At the r2SCAN+rVV10 level, AlN (wurtzite), Zn content 16.7% and Ti content 16.7% of cation sites (zero external stress, random alloy modelled by one Al32Zn8Ti8N48 SQS) shows a volume per cation site of 21.79 Å³, a c/a ratio of 1.590 and a mean internal parameter u of 0.3833.
According to r2SCAN+rVV10, layered hexagonal (held flat) AlN with Er on 50% of the cation sites (stress-free, one quasi-random Al24Er24N48 cell) has a volume per cation site of 26.35 Å³ and a c/a ratio of 1.285.
According to r2SCAN+rVV10, the polar Pca2₁ phase of HfO2 with 3.12 cat.% Ca and compensating vacancies on 1.56% of O sites (biaxially strained (+1%) (111) film, single Hf31CaO63 SQS, coherent polarization reversal, O-crossing path through Pbcm (cation planes traversed)) has a volume per cation site (at the transition state) of 33.08 Å³ and a calculated band gap (at the transition state) of 3.97 eV.
According to r2SCAN+rVV10, Be:ZrO2 in the antipolar Pbca phase, 9.38 cation% Be, with compensating V_O on 4.69% of O sites (zero external stress, random alloy modelled by one Zr29Be3O61 SQS) has a volume per cation site of 33.59 Å³.
At the r2SCAN+rVV10 level, the polar Pca2₁ phase of HfO2 with 6.25 cat.% Al and compensating vacancies on 1.56% of O sites ((001) epitaxial film, -3% biaxial strain, alloy modeled by one Hf30Al2O63 SQS, polarization reversal of 32 formula units along the lowest path found without constraints) shows a volume per cation site (at the transition state) of 31.71 Å³ and a calculated band gap (at the transition state) of 4.43 eV.
According to r2SCAN+rVV10, AlN (wurtzite), B content 4.17% and La content 4.17% of cation sites (zero external stress, random alloy modelled by one Al44B2La2N48 SQS) has a volume per cation site of 21.04 Å³, a c/a ratio of 1.604 and a mean internal parameter u of 0.3812.
According to r2SCAN+rVV10, rock salt Ga0.75Sc0.25N with compensating vacancies on 4.17% of the cation sites and compensating vacancies on 4.17% of the N sites (stress-free, one quasi-random Ga34Sc12N46 cell) has a volume per cation site of 20.19 Å³.
According to r2SCAN+rVV10, polar orthorhombic (Pca21) Hf0.5Zr0.5O2 with Al on 6.25% of the cation sites and compensating vacancies on 1.56% of the O sites ((001) film at 0% biaxial strain, one quasi-random Hf15Zr15Al2O63 cell, uniform polarization reversal through the tetragonal structure) (remark: the tetragonal structure is distorted) has a volume per cation site (at the transition state) of 33.33 Å³ and a calculated band gap (at the transition state) of 4.07 eV.